DFT results

## tetragonal KAlTe2 (I4/mcm)
ensemble Monte Carlo (on r²SCAN's valleys corrected by HSE06) results
average electron velocity over the first 50 nm at 100 kV/cm: 1.18 10⁷ cm/s
v_drift (electrons, F = 100 kV/cm): 0.95 10⁷ cm/s

## Zn5TeSe4 (I-4m2)
ensemble Monte Carlo (on r²SCAN's valleys corrected by HSE06) results
average electron velocity over the first 50 nm at 100 kV/cm: 3.47 10⁷ cm/s
v_drift (electrons, F = 100 kV/cm): 0.79 10⁷ cm/s

## tetragonal BaAl2Te4 (P4/nbm)
ensemble Monte Carlo (on r²SCAN's valleys corrected by HSE06) results
average electron velocity over the first 50 nm at 100 kV/cm: 1.26 10⁷ cm/s
v_drift (electrons, F = 100 kV/cm): 0.88 10⁷ cm/s

## CaAl2Si2-type BaCd2As2, bands: r2scan, direction: fastest, kelvin: 300, field: 100, length: 50
Monte Carlo on r²SCAN's valleys results
remark: with couplings borrowed from higher states
average electron velocity over the first 50 nm at 100 kV/cm: 3.53 10⁷ cm/s
Monte Carlo electron mobility along the field: 870 cm² V⁻¹ s⁻¹

## monoclinic Ag2CdSiSe3S (Cm)
ensemble Monte Carlo (on r²SCAN's valleys corrected by HSE06) results
remark: with imaginary phonons left out
average electron velocity over the first 50 nm at 100 kV/cm: 3.00 10⁷ cm/s
v_drift (electrons, F = 100 kV/cm): 0.94 10⁷ cm/s

## monoclinic Mg2CdSe3 (Cc)
ensemble Monte Carlo (on r²SCAN's valleys corrected by HSE06) results
average electron velocity over the first 50 nm at 100 kV/cm: 2.17 10⁷ cm/s
v_drift (electrons, F = 100 kV/cm): 1.45 10⁷ cm/s

## tetragonal Ag2InBS4 (I-4)
ensemble Monte Carlo (on r²SCAN's valleys corrected by HSE06) results
average electron velocity over the first 50 nm at 100 kV/cm: 2.24 10⁷ cm/s
v_drift (electrons, F = 100 kV/cm): 1.35 10⁷ cm/s

## tetragonal AgZn2InTe4 (I-42m)
ensemble Monte Carlo (on r²SCAN's valleys corrected by HSE06) results
average electron velocity over the first 50 nm at 100 kV/cm: 4.10 10⁷ cm/s
v_drift (electrons, F = 100 kV/cm): 0.46 10⁷ cm/s

## orthorhombic MgCd2Se3 (Cmc2_1), bands: hse06, direction: fastest, kelvin: 300, field: 100, length: 50
ensemble Monte Carlo (on r²SCAN's valleys corrected by HSE06) results
average electron velocity over the first 50 nm at 100 kV/cm: 2.76 10⁷ cm/s
Monte Carlo electron mobility along the field: 510 cm² V⁻¹ s⁻¹

## kesterite Ag2ZnSiSe4
ensemble Monte Carlo (on r²SCAN's valleys corrected by HSE06) results
average electron velocity over the first 50 nm at 100 kV/cm: 3.25 10⁷ cm/s
v_drift (electrons, F = 100 kV/cm): 0.80 10⁷ cm/s

## monoclinic Ga2S3 (Cc)
ensemble Monte Carlo (on r²SCAN's valleys corrected by HSE06) results
average electron velocity over the first 50 nm at 100 kV/cm: 1.61 10⁷ cm/s
v_drift (electrons, F = 100 kV/cm): 1.31 10⁷ cm/s

## trigonal SrZn2N2 (P-3m1)
ensemble Monte Carlo (on r²SCAN's valleys corrected by HSE06) results
average electron velocity over the first 50 nm at 100 kV/cm: 2.47 10⁷ cm/s
v_drift (electrons, F = 100 kV/cm): 2.74 10⁷ cm/s